DFT results

crystal, symmetry, method, result
Cs2Pu3O8(SeO3)2, P-1, r2SCAN+U, computed least direct gap 1.59 eV; computed band gap with spin-orbit coupling 1.48 eV
cubic Ni₂₁InB₂₀ (nickel indium boride), "Pm-3m, no. 221", r2SCAN meta-GGA, field gradient Vzz (In) 0.00 ×10²¹ V/m²
AgMnF4, P21/c, HSE06 hybrid DFT, computed least direct gap 3.04 eV
RuI2Br, Amm2, r2SCAN+rVV10, reflectance (450 nm) 31 %; reflectance (550 nm) 33 %; reflectance (633 nm) 29 %; reflectance (650 nm) 30 %
tetragonal ZrBa₂Se₂S₂, "I4/mmm, no. 139", r2SCAN+rVV10, hole mass (in the ab plane) 1.5 m_e; hole mass (along c) 0.49 m_e
tetragonal intermetallic Sr₂LaAg₂, "P4/mbm, no. 127", r2SCAN meta-GGA, volume 33.1 Å³/atom
orthorhombic intermetallic Pd₈AuGa₂, "Immm, no. 71", r2SCAN meta-GGA, states at Fermi level with spin-orbit coupling 0.41 per eV per atom
tetragonal intermetallic Ca₄ScIn₅, "P4/mmm, no. 123", r2SCAN meta-GGA, resistivity times mean free path along worst axis 22.3 ×10⁻¹⁶ Ω m²
trigonal Ba₂Mg₁₂Ge₇ (barium magnesium germanide), "P-3, no. 147", r2SCAN meta-GGA, hole mass (in the ab plane) 1.3 m_e; hole mass (along c) 0.20 m_e
triclinic CaGe₂O₅, -, GW (G0W0 from r2SCAN), computed least direct gap 5.51 eV; quasiparticle weight at valence top 0.78; quasiparticle weight at conduction bottom 0.84; computed band gap with spin-orbit coupling 5.47 eV; computed least direct gap with spin-orbit coupling 5.51 eV
BaAu4Bi, F-43m, r2SCAN meta-GGA, absorption of a small sphere in water (400 to 700 nm) 16 μm²/μm³; absorption of a small sphere in water (700 to 1350 nm) 3.9 μm²/μm³
orthorhombic Ca₃P₄ (calcium phosphide), "Fdd2, no. 43", r2SCAN meta-GGA, electron mass (along c) 0.49 m_e; electron mass (along b) 0.49 m_e; electron mass (along a) 1.5 m_e
hexagonal Cr₃Sr₅O₁₂Cl, "P6₃, no. 173", r2SCAN+U, electron density of states mass 4.1 m_e; effective density of conduction states at 300 K 2.1e+20 per cm³; distance to the next conduction band of its spin 0.00 eV; distance to the conduction bottom of the other spin 0.89 eV; hole mass 44 m_e; hole density of states mass 13 m_e
rhombohedral PbCsSeF, "R-3m, no. 166", r2SCAN+rVV10, field gradient Vzz (Cs) 3.64 ×10²¹ V/m²; field gradient's asymmetry (Cs) 0.00; quadrupole coupling size (Cs) 0.302 MHz; highest NQR line (Cs) 0.065 MHz; field gradient Vzz (Pb) 14.9 ×10²¹ V/m²; field gradient's asymmetry (Pb) 0.00
rhombohedral KNa₂GdBr₆ (potassium sodium gadolinium bromide), "R3, no. 146", r2SCAN+rVV10, effective density of valence states at 300 K 1.2e+20 per cm³; distance to the next valence band of its spin 0.01 eV; distance to the valence top of the other spin 0.10 eV
cubic Sr₄Ti₃TaO₁₂ (strontium titanium tantalum oxide), "Im-3m, no. 229", r2SCAN+U, states at Fermi level with spin-orbit coupling 0.15 per eV per atom
tetragonal intermetallic Sr₃Ca₁₂Mg, "P4/mmm, no. 123", r2SCAN meta-GGA, mean Bader basin volume (Sr) 32.4 Å³; mean Bader basin volume (Ca) 44.1 Å³; mean Bader basin volume (Mg) 75.2 Å³
cubic LuRa₂PoO₆, "Fm-3m, no. 225", r2SCAN meta-GGA, permittivity at 633 nm (ε1) 4.1; permittivity at 633 nm (ε2) 2.9
LiNiPdO4, Imma, r2SCAN+U, nearest neighbours (Ni–O) 1.91 Å; nearest neighbours (Li–O) 1.93 Å; nearest neighbours (Pd–O) 2.00 Å
Hf3GaN, Cmcm, r2SCAN meta-GGA, states at Fermi level with spin-orbit coupling 0.49 per eV per atom
tetragonal intermetallic Nb₂PtAl, "P4/mmm, no. 123", r2SCAN meta-GGA, colour CIELAB (L*) 82; colour CIELAB (a*) -2; colour CIELAB (b*) 0.00; colour CIELAB (C*) 2
rhombohedral intermetallic Sc₃Ir₄Zn, "R-3m, no. 166", r2SCAN meta-GGA, field gradient Vzz (Zn) -0.27 ×10²¹ V/m²; field gradient's asymmetry (Zn) 0.00; quadrupole coupling size (Zn) 0.786 MHz; highest NQR line (Zn) 0.236 MHz
monoclinic intermetallic Mg₈RhAu₂, "C2/m, no. 12", r2SCAN meta-GGA, states at Fermi level with spin-orbit coupling 0.35 per eV per atom
LiBS3, Pnma, r2SCAN meta-GGA, quadrupole coupling size (B) 0.189 MHz; highest NQR line (B) 0.095 MHz